Computed values

MACE-MPA-0+D3(BJ) (machine-learned potential) gives a (100) slab of CaAg2SnS4 (calcium silver tin sulfide) (space group I-42m) (15.3 Å thick film) a surface energy σ of 0.80 J/m^2.
mBEEF predicts that a (100) slab of Sr-Rh-Ga compound SrRhGa3 (space group I4mm) (13.0 Å thick film) (remark: doubtful: it includes the strain energy of another functional's geometry) has a surface energy σ of 0.97 J/m^2.
PBEsol gives a (100) slab of Ta-Mo compound Ta3Mo (space group Pmma) (4.6 Å thick film) a surface energy σ of 2.79 J/m^2.
r²SCAN predicts that a (010) slab of SrS3 (strontium sulfide) (space group Aea2) (12.1 Å thick film) has a surface energy σ of 0.32 J/m^2.
PBEsol predicts that a (110) slab of Mg4ScSe5 (magnesium scandium selenide) (space group I4/mmm) (10.8 Å thick film) has a surface energy σ of 0.44 J/m^2.
HSE06 predicts that a (11-20) slab of V4InGaC2 (vanadium indium gallium carbide) (space group P-6m2) (4.4 Å thick film) (remark: doubtful: it includes the strain energy of another functional's geometry) has a surface energy σ of 2.23 J/m^2.
PET-OMAD-S (machine-learned potential) gives a (001) slab of SrAg2AlSe4 (strontium silver aluminum selenide) (space group I222) (11.7 Å thick film) a surface energy σ of 0.34 J/m^2.
r²SCAN+rVV10 gives a (11-20) slab of Ti3Pt2NiGe3 (titanium platinum nickel germanide) (space group P3m1) (6.2 Å thick film) a surface energy σ of 2.40 J/m^2.
r²SCAN predicts that a (110) slab of AuAlS2 (gold aluminum sulfide) (space group P2/c) (15.7 Å thick film) has a surface energy σ of 0.64 J/m^2.
HSE06 predicts that a (110) slab of Fe-Pd-Cu compound FePd3Cu (space group Cmcm) (7.6 Å thick film) (remark: doubtful: it includes the strain energy of another functional's geometry) has a surface energy σ of 1.66 J/m^2.
r²SCAN+D3(BJ)-ATM predicts that the (100) surface of LaPdGe2Si (space group I4mm) (11.1 Å film) has a surface energy σ of 1.12 J/m^2.
PET-OMat-S (machine-learned potential) predicts that a (101) slab of Fe-Ni-Cu compound Fe2Ni3Cu (space group P4/mmm) (12.1 Å thick film) has a surface energy σ of 2.29 J/m^2.
r²SCAN gives a (110) slab of Mg-Hf-Ni-Zn compound MgHfNiZn (space group F-43m) (8.9 Å thick film) a surface energy σ of 1.60 J/m^2.
r²SCAN gives a (101) slab of Pd-Au-Al compound PdAuAl4 (space group P4/mmm) (10.3 Å thick film) a surface energy σ of 1.23 J/m^2.
r²SCAN predicts that a (11-20) slab of Mg3N2 (magnesium nitride) (space group R-3c) (5.4 Å thick film) has a surface energy σ of 1.64 J/m^2.
HSE06 predicts that a (001) slab of YFeF6 (yttrium iron fluoride) (space group Fm-3m) (4.1 Å thick film) has a surface energy σ of 0.75 J/m^2.
r²SCAN gives a (100) slab of Y-Ni-Al compound YNi2Al2 (space group I4/mmm) (5.9 Å thick film) a surface energy σ of 1.64 J/m^2.
r²SCAN gives a (101) slab of Zr-Ti compound ZrTi4 (space group I4/m) (10.5 Å thick film) a surface energy σ of 2.04 J/m^2.
r²SCAN+rVV10 gives a (101) slab of Ti-Co-Sn compound Ti4CoSn (space group P4/mcc) (8.0 Å thick film) a surface energy σ of 1.75 J/m^2.
r²SCAN gives a (10-10) slab of Hf-Zr-Ga-Bi compound Hf3Zr3GaBi2 (space group P-62m) (6.6 Å thick film) a surface energy σ of 1.46 J/m^2.
r²SCAN+SOC gives a (11-20) slab of CaScCu2Ge2 (calcium scandium copper germanide) (space group P-3m1) (8.4 Å thick film) (remark: doubtful: it includes the strain energy of another functional's geometry) a surface energy σ of 1.34 J/m^2.
PET-OMAD-S (machine-learned potential) gives a (001) slab of Ca-Ru-Sn compound CaRu4Sn6 (space group I-42m) (4.9 Å thick film) a surface energy σ of 1.40 J/m^2.
PBEsol predicts that the (110) surface of CaY2Se4 (space group Imma) (14.5 Å film) has a surface energy σ of 0.44 J/m^2.
vdW-DF2 gives the (001) Ge1 Mg2 O4 surface (space group Fddd) (5.4 Å thick film) (remark: doubtful: it includes the strain energy of another functional's geometry) a surface energy σ of 0.98 J/m^2.
LDA predicts that a (100) slab of Zr3SnN (zirconium tin nitride) (space group Cmcm) (6.9 Å thick film) (remark: doubtful: it includes the strain energy of another functional's geometry) has a surface energy σ of 2.17 J/m^2.
HSE06 gives the (101) surface of PtCu6 (space group I4/mmm) (8.0 Å film) (remark: doubtful: it includes the strain energy of another functional's geometry) a surface energy σ of 1.62 J/m^2.
AM05 gives the (11-20) surface of ScNbN2 (space group P63/mmc) (6.1 Å film) (remark: doubtful: it includes the strain energy of another functional's geometry) a surface energy σ of 3.14 J/m^2.
LDA gives a (110) slab of Ru-Co-Al compound RuCo2Al (space group Fm-3m) (8.2 Å thick film) (remark: doubtful: it includes the strain energy of another functional's geometry) a surface energy σ of 2.43 J/m^2.
r²SCAN predicts that a (10-10) slab of Ba-Ti-Bi compound BaTiBi3 (space group P63/mmc) (19.5 Å thick film) has a surface energy σ of 0.28 J/m^2.
HSEsol predicts that the (001) Cu3Ti-type Cu3Sn surface (14.3 Å thick film) (remark: doubtful: it includes the strain energy of another functional's geometry) has a surface energy σ of 1.10 J/m^2.
MACE-MPA-0+D3(BJ) (machine-learned potential) gives a (10-10) slab of InGaO2 (indium gallium oxide) (space group R-3m) (5.2 Å thick film) a surface energy σ of 1.14 J/m^2.
vdW-DF2 gives a (10-10) slab of La-Rh-Cu-In compound La3Rh2CuIn3 (space group P-62m) (19.5 Å thick film) (remark: doubtful: it includes the strain energy of another functional's geometry) a surface energy σ of 0.78 J/m^2.